First-principles data

We ran r²SCAN on Sc₂O₂S (P6₃/mmc) and found that its compression modulus is 151 GPa.
We ran r²SCAN on Ta₇Fe₁₇Ga₈ (I4mm) and found that its compression modulus is 160 GPa.
When SnSO₄ (P-1) is calculated with r²SCAN+rVV10, the compression modulus is 29 GPa.
When Zn₅Ga₉Ge₅BN₂₀ (I-4) is calculated with r²SCAN, the compression modulus is 198 GPa.
We ran r²SCAN+U on Pb₈Ti₈O₂₃ (Pm) and found that its compression modulus is 63 GPa.
We ran r²SCAN on DyMg₄Cd₃ (R-3m) and found that its compression modulus is 49 GPa.
We ran r²SCAN+rVV10 on LiTaCoIn (F-43m) and found that its compression modulus is 156 GPa.
We ran PBEsol on Zr₃Al (Pm-3n) and found that its compression modulus is 106 GPa.
We ran r²SCAN on Hf₆Co₂O (C2/m) and found that its compression modulus is 145 GPa.
When orthorhombic Gd₂TiO₅ is calculated with r²SCAN, the compression modulus is 142 GPa.
When Ti₅WO₁₃ (P-1) is calculated with r²SCAN, the compression modulus is 162 GPa.
We ran r²SCAN on BaGa2Si4 (Fddd) and found that its compression modulus is 67 GPa.
When inverse perovskite Sr₃GeO (Pnma) is calculated with r²SCAN+rVV10, the compression modulus is 51 GPa.
We ran r²SCAN on MnFeCoNiB₄ (Pmm2) and found that its compression modulus is 264 GPa.
We ran PBEsol on ScZr₃Os₄ (Im-3m) and found that its compression modulus is 218 GPa.
When Nb₈W₆O₇ (P4/mmm) is calculated with r²SCAN, the compression modulus is 264 GPa.